{"compound": "diamond cubic Si", "space_group": "Fd3̄m", "system": "Se_Si-Au_Si associate, charge 0, spin 1/2, about Cs symmetry, nucleus: Si with 4 Si at 2.36 to 2.37 Å, 3.79 Å from the atom with the most spin, mean of 2 alike", "method": "r2SCAN on HSE06 geometries", "remark": "sensitive to the k-mesh; the isotropic part lacks core polarization", "isotropic ²⁹Si hyperfine coupling a [MHz]": -25.3, "axial ²⁹Si hyperfine coupling b (A∥ = a + 2b) [MHz]": -3.64}
{"compound": "O-adsorbed cubic TaN(100) (θ = 7.8 O/nm², initially adsorbate-free surface)", "system": "reaction H2O(g) → O(surface) + H2(g), 0.77 nm² cell", "method": "RPBE//r2SCAN+rVV10", "remark": "not checked against measurements; a rebuilt layer, which a real surface needn't reach; r2SCAN+rVV10's magnetism here may be an artefact; the starting surface has a lower form", "mean reaction energy (from zero up to this coverage) [eV]": -1.50}